LAK on r2SCAN geometries gives an O atom (bonded to 3 In and 1 Zn; 3.78 Å from the defect) at an O vacancy holding two H (charge +2; as one H on metal and a hydroxyl; the missing O was bonded to 4 In; nearest metals In at 2.1 Å, In at 2.3 Å, In at 2.3 Å, In at 2.7 Å and Zn at 3.7 Å) in In-Zn-O in the amorphous phase (In:Zn at. ratio 2:1) (remark: such values missed their lab check; a learned potential made the glass) a ¹⁷O NMR quadrupolar coupling parameter C_Q of 1.98 MHz.
HSE06 on r2SCAN geometries predicts that an O atom (bonded to 3 Ga; 1.66 Å from the defect) at an O vacancy with one H 3.4 Å away (charge +1; as H on metal; the missing O was bonded to 2 Ga and 1 Zn; the metals nearest to the vacant site are Ga at 1.7 Å, Ga at 2.0 Å, Zn at 2.1 Å, Ga at 3.3 Å and Zn at 3.4 Å) in Ga-Zn-O in the amorphous phase (Ga:Zn at. ratio 2:1) (remark: such values missed their lab check; a learned potential made the glass) has a ¹⁷O NMR quadrupolar coupling parameter C_Q of 7.25 MHz.